Simulation summary

crystal & functional & remark & ε$_{s}$ \\
\hline
amorphous 50MgO-50ZrO$_{2}$ (mol%) & r2SCAN meta-GGA & a learned potential made the glass & 18.9 \\
amorphous Si31As24Se45 & r2SCAN meta-GGA & a learned potential made the glass & 8.25 \\
a-Si$_{46}$C$_{20}$N$_{34}$ (mass density 2.993 g cm⁻³) & r2SCAN meta-GGA & a learned potential made the glass & 10.4 \\
amorphous 59.9HfO$_{2}$-27.1SiO$_{2}$-13Nb$_{2}$O$_{5}$ (mol%) & r2SCAN meta-GGA & a learned potential made the glass & 13.6 \\
amorphous 35.2Ta$_{2}$O$_{5}$-31TiO$_{2}$-28.2GeO$_{2}$-5.6Nb$_{2}$O$_{5}$ (mol%) & r2SCAN meta-GGA & a learned potential made the glass & 16.1 \\
a-P$_{13}$Se$_{87}$ & r2SCAN meta-GGA & a learned potential made the glass & 9.99 \\
amorphous Si73Al27 oxynitride with 63% N & r2SCAN meta-GGA & a learned potential made the glass & 7.84 \\
amorphous Si31Te69 & r2SCAN meta-GGA & a learned potential made the glass & 10.8 \\
amorphous Hf70La23Si7 oxynitride with 43% N & r2SCAN meta-GGA & a learned potential made the glass & 22.0 \\
a-Si$_{55}$N$_{8}$H$_{37}$ (mass density 2.264 g cm⁻³) & r2SCAN meta-GGA & a learned potential made the glass & 12.1 \\
a-Ge$_{13}$Sb$_{8}$Se$_{59}$Te$_{20}$ & r2SCAN meta-GGA & a learned potential made the glass & 17.9 \\
amorphous Ge38As29Se33 & r2SCAN meta-GGA & a learned potential made the glass & 16.6 \\
amorphous 42.9In$_{2}$O$_{3}$-27.1WO$_{3}$-20ZnO-10SnO$_{2}$ (mol%) & r2SCAN meta-GGA & a learned potential made the glass & 16.3 \\
a-LaO$_{1.036}$N$_{0.309}$ & r2SCAN meta-GGA & a learned potential made the glass & 28.4 \\
a-Si$_{25}$Se$_{54}$S$_{21}$ & r2SCAN meta-GGA & a learned potential made the glass & 5.65 \\
amorphous 39.9In$_{2}$O$_{3}$-35HfO$_{2}$-25.2ZnO (mol%) & r2SCAN meta-GGA & a learned potential made the glass & 16.6 \\
amorphous Ba50Hf34Zr16 oxide & r2SCAN meta-GGA & a learned potential made the glass & 16.6 \\
amorphous 17.6P$_{2}$O$_{5}$-31.8SiO$_{2}$-29.4ZnO-21.2BaO (mol%) & r2SCAN meta-GGA & a learned potential made the glass & 7.57 \\
amorphous Si74P26 oxide & r2SCAN meta-GGA & a learned potential made the glass & 4.19 \\
amorphous 51.5In$_{2}$O$_{3}$·48.5SnO$_{2}$ & r2SCAN meta-GGA & a learned potential made the glass & 15.2 \\
amorphous 50GeO$_{2}$·31TiO$_{2}$·19SiO$_{2}$ & r2SCAN meta-GGA & a learned potential made the glass & 8.06 \\
amorphous 55SnO$_{2}$-29GeO$_{2}$-16ZnO (mol%) & r2SCAN meta-GGA & a learned potential made the glass & 12.3 \\
a-Hf$_{0.37}$La$_{0.31}$Al$_{0.25}$Zr$_{0.07}$O$_{1.209}$N$_{0.341}$ & r2SCAN meta-GGA & a learned potential made the glass & 20.1 \\
amorphous 29.9Ta$_{2}$O$_{5}$-46.8HfO$_{2}$-23.4ZrO$_{2}$ (mol%) & r2SCAN meta-GGA & a learned potential made the glass & 22.2 \\
amorphous 53.8In$_{2}$O$_{3}$-29.2SnO$_{2}$-16.9MgO (mol%) & r2SCAN meta-GGA & a learned potential made the glass & 15.3 \\
amorphous 65.8ZnO-24.2Ga$_{2}$O$_{3}$-9.9SnO$_{2}$ (mol%) & r2SCAN meta-GGA & a learned potential made the glass & 12.8 \\
amorphous 57.5ZnO-19.4In$_{2}$O$_{3}$-17.5SiO$_{2}$-5.6Al$_{2}$O$_{3}$ (mol%) & r2SCAN meta-GGA & a learned potential made the glass & 12.1 \\
amorphous 75.1HfO$_{2}$-15.6Ta$_{2}$O$_{5}$-9.2ZrO$_{2}$ (mol%) & r2SCAN meta-GGA & a learned potential made the glass & 20.4 \\
amorphous 43.9In$_{2}$O$_{3}$-36GeO$_{2}$-20.1ZrO$_{2}$ (mol%) & r2SCAN meta-GGA & a learned potential made the glass & 15.1 \\
a-Si$_{67}$H$_{33}$ (mass density 2.074 g cm⁻³) & r2SCAN meta-GGA & a learned potential made the glass & 11.4 \\
amorphous 51.3HfO$_{2}$-36.9ZrO$_{2}$-9.2TiO$_{2}$-2.6Al$_{2}$O$_{3}$ (mol%) & r2SCAN meta-GGA & a learned potential made the glass & 21.1 \\
amorphous 61Ta$_{2}$O$_{5}$-39La$_{2}$O$_{3}$ (mol%) & r2SCAN meta-GGA & a learned potential made the glass & 21.4 \\